DFT results

Calculations on Al3AgNi8 [P-6m2] with DFT (r2SCAN) (remark: doubtful: it includes the strain energy of another functional's geometry) yield a formation energy per atom of -0.2 eV atom⁻¹.
Calculations on MoTiHf2N2 [Amm2] with AM05 yield a formation energy per atom of -1.3 eV atom⁻¹.
With r2SCAN+rVV10, we obtain for Ag5Ni4 [I4/mmm] a formation energy per atom of 0.2 eV atom⁻¹.
Calculations on Ru2Mo3Nb4 [P-3m1] with hybrid DFT (HSE06) (remark: doubtful: it includes the strain energy of another functional's geometry) yield a formation energy per atom of -0.2 eV atom⁻¹.
With DFT-PBEsol, we obtain for Pt5Fe [P4/mmm] a formation energy per atom of -0.1 eV atom⁻¹.
With DFT (r2SCAN), we obtain for YGeSi [Cmcm] a formation energy per atom of -0.6 eV atom⁻¹.
With DFT-PBEsol, we obtain for Na2FeO4 [Cmcm] a formation energy per atom of -1.4 eV atom⁻¹. In the lab, Na2FeO4 (phase not stated) shows a formation enthalpy of -251 kcal/mol.
Calculations on PtGeNiSi3 [Pm] with hybrid DFT (HSE06) (remark: doubtful: it includes the strain energy of another functional's geometry) yield a formation energy per atom of -0.2 eV atom⁻¹.